Calculated properties

Q: What does HSE give for Al4 In1 N8 Sc3 (Pm, #6)?
A: The calculated widest gap near the Fermi level is 3.938 eV and the calculated gap between filled and empty levels is 3.938 eV.

Task: estimate the r2SCAN+D3(BJ) result for a 2D sheet of ordered PtSe$_{1.5}$Te$_{0.5}$.
Answer: calculated widest gap near the Fermi level 0.567 eV and calculated gap between filled and empty levels 0.567 eV

Q: What does HISS give for a vanadium atom occupying a Cr lattice site (site 1 of 3) in Cr5 Se8 Tl1 (P$\bar{1}$, #2) (1 out of 10)?
A: The calculated widest gap near the Fermi level is 1.262 eV, the calculated gap between filled and empty levels is 1.262 eV, the net spin moment of the cell is 29 μB and the largest spin moment on one atom is 3.202 μB.

Task: estimate the HSE result for Al3 B1 N2 P2 (P$\bar{4}$m2, #115).
Answer: calculated widest gap near the Fermi level 1.081 eV and calculated gap between filled and empty levels 1.081 eV